DFT results

At the r²SCAN level, NiAs-type TiS (remark: doubtful: two programs disagree under PBEsol) shows a basal-plane ρ_e-ph at room temperature of 54.83 μΩ-cm.